With HISS, we obtain for an iron interstitial defect (Fe_{i}) in alpha-quartz SiO2 (spin-polarized, total moment 3 μB at charge state -1 and 2 μB at charge state -2, not the lowest-energy structure but a metastable one at charge state -2) (remark: one vibration describes it poorly; such values missed their lab check) a dimensionless Huang–Rhys coupling constant S for the defect relaxing in charge state -1 from its charge -2 geometry of 41, an effective vibrational energy ħΩ of the charge -1 state along the -1/-2 configuration coordinate of 31 meV, an effective vibrational energy ħΩ of the charge -2 state along the -1/-2 configuration coordinate of 30 meV and a PL FWHM (0 K, hole capture, initial charge -2) of 0.50 eV.
With r2SCAN+rVV10, we obtain for AlEt3 adsorbed on Ru(0001), with a quarter layer of O in hcp hollows (2×2) (coverage 0.99 per nm², intact) a surface distortion energy of 0.12 eV, an E(adsorbate in adsorbed geometry) − E(relaxed free adsorbate) of 0.58 eV, an interaction energy (E_int) of the distorted fragments, adsorbate and surface of -3.27 eV and a non-local van der Waals contribution to the adsorption energy of -0.88 eV.
Calculations on (2×1)-reconstructed Si(100) with one H on every dimer atom after H→Br exchange of 3.4 per nm² (1.18 nm² slab cell) with r2SCAN+rVV10 (remark: from a provisional projection) yield an arithmetic mean of the Br-Si ICOHP over added Br atoms bonded to 1 Si of -6.23 eV and a mean bromine–silicon bond order (ICOBI) for added bromine bound to 1 Si of 0.91.
With r2SCAN ΔSCF, we obtain for an In atom (neighbours O at 2.05, 2.09, 2.12, 2.12 and 2.23 Å; nearest metal Zn at 2.97 Å) in am-InGaZnO4 (quenched, defect-free, sample ID 3) (remark: not checked against measurements; a learned potential made the glass) an indium 3d core-level binding energy minus its mean value in the film without defects of -0.05 eV.
Calculations on gaseous ZrI2 with r2SCAN-D4//PBE0-D3(BJ) (remark: a ground state's spin is unsure) yield an energy of the broken-symmetry singlet relative to the triplet of 17.5 kJ/mol.
Calculations on the reaction SiH2(NEt2)2 → C8H21N2Si* + H* (by C-H scission; SiH2(NEt2)2 = bis(diethylamino)silane) at a full inhibitor layer of butanethiol (bound by BuSH → C4H9S* + ½ H2; 5.9 per nm²) on clean Mo(110) surface (1.54 nm² supercell, gas pressure 10 Pa) with transition-state theory on rev-vdW-DF2//r2SCAN+rVV10 (remark: not checked against measurements; from a constrained structure, not a true saddle; with estimated vibrations) yield an Arrhenius activation energy of the surface reaction starting from the adsorbed state at 250 °C of 5.04 eV, a log10 of the rate constant from the adsorbed state in s⁻¹ at 250 °C of -36.8 and a log10 of the reactive sticking coefficient at 250 °C of -52.4.
With r2SCAN+rVV10, we obtain for the reaction Hf(NO3)4 → HfN4O12* (with its ring open) on clean Co(0001) surface (in-plane cell area 0.84 nm²) a d_TS(N–O) of the bond cleaved in the reaction of 1.64 Å, a TS imaginary frequency (lower bound) of 244 1/cm and a ZPE correction to E_TS (reference: separated reactants) of -0.10 eV.
With ωB97M-V/SMD//B3LYP-D4, we obtain for aqueous acid attack by H3O⁺ on cluster-modeled SnO2 (Sn(OH)3-OSn(OH)3) with hydrolytic Sn-O bond rupture (extra explicit H2O: 3, etchant: 1 mol/L, reaction type: hydrolysis) (remark: this method missed its lab check; the metal has fewer neighbors than in many solids, so may react far more easily than its film; the metal may hold too few waters; ωB97M-V's barriers on metals are below measured ones; forms with a further bridge, which can be much lower, were left out) a ΔE‡_elec(gas) contribution to ΔG‡ (25 °C) of 54.4 kJ/mol, an implicit solvation contribution to the free energy barrier at 25 °C of -4.7 kJ/mol, a ZPE part of the Gibbs barrier (25 °C) of -1.8 kJ/mol, a thermal enthalpy term ΔH‡_therm of the Gibbs energy of activation at 25 °C of -1.7 kJ/mol and a −TΔS‡ at 25 °C of 2.5 kJ/mol.